DFT results

- Mg3BiSb (space group P21/m): r²SCAN+rVV10 nearest neighbours (Mg–Bi) 2.83 Å, nearest neighbours (Mg–Sb) 2.90 Å
- Sc6CoCu5 (space group Immm, No. 71): r2SCAN nearest neighbours (Sc–Cu) 2.75 Å, nearest neighbours (Sc–Co) 2.76 Å
- LaHfFe10 (space group Pmmm, No. 47): r2SCAN nearest neighbours (Fe–Fe) 2.43 Å, nearest neighbours (Hf–Fe) 2.83 Å, nearest neighbours (La–Fe) 2.95 Å
- HfBeSi (space group P6_3/mmc, No. 194): r2SCAN nearest neighbours (Be–Si) 2.13 Å, nearest neighbours (Hf–Be) 2.78 Å
- C8H11NO3S2 (space group P-1): r²SCAN+rVV10 nearest neighbours (C–H) 1.08 Å, nearest neighbours (C–O) 1.21 Å, nearest neighbours (C–C) 1.35 Å, nearest neighbours (C–N) 1.36 Å, nearest neighbours (O–N) 1.38 Å, nearest neighbours (C–S) 1.67 Å
- Nb3Mo (space group P4/mmm, No. 123): r2SCAN nearest neighbours (Nb–Mo) 2.82 Å, nearest neighbours (Nb–Nb) 2.82 Å
- Er2Ni2Sn (space group P4/mbm, No. 127): r2SCAN nearest neighbours (Ni–Ni) 2.47 Å, nearest neighbours (Er–Ni) 2.78 Å, nearest neighbours (Ni–Sn) 2.89 Å
- BaMgSn2 (space group Pnma, No. 62): r2SCAN nearest neighbours (Mg–Sn) 2.85 Å, nearest neighbours (Ba–Sn) 3.58 Å
- SrPtGa4 (space group Cmcm, No. 63): r2SCAN nearest neighbours (Pt–Ga) 2.47 Å, nearest neighbours (Ga–Ga) 2.67 Å, nearest neighbours (Sr–Ga) 3.02 Å
- C12H21F2NO3S (space group P2_1, No. 4): r²SCAN+rVV10 nearest neighbours (H–N) 1.02 Å, nearest neighbours (C–H) 1.08 Å, nearest neighbours (C–O) 1.21 Å, nearest neighbours (C–C) 1.33 Å, nearest neighbours (C–F) 1.37 Å, nearest neighbours (O–S) 1.50 Å
- Pr2MgNi2 (space group P4/mbm, No. 127): r2SCAN nearest neighbours (Ni–Ni) 2.46 Å, nearest neighbours (Pr–Ni) 2.95 Å, nearest neighbours (Mg–Ni) 3.03 Å
- NiV2(PO4)3 (space group P-1, No. 2): r²SCAN+U nearest neighbours (P–O) 1.50 Å, nearest neighbours (V–O) 1.86 Å, nearest neighbours (Ni–O) 2.09 Å
- LiScVO4 (space group Imma, No. 74): r²SCAN+U nearest neighbours (V–O) 1.88 Å, nearest neighbours (Li–O) 1.98 Å, nearest neighbours (Sc–O) 2.07 Å
- BaSrPI (space group R3m, No. 160): r²SCAN+rVV10 nearest neighbours (Sr–P) 3.05 Å, nearest neighbours (Ba–P) 3.15 Å, nearest neighbours (Sr–I) 3.52 Å
- MoPt2 (space group Cmcm): r2SCAN nearest neighbours (Mo–Pt) 2.74 Å
- Rh2CrAl (space group P4/mmm): r2SCAN nearest neighbours (Rh–Al) 2.60 Å, nearest neighbours (Rh–Cr) 2.60 Å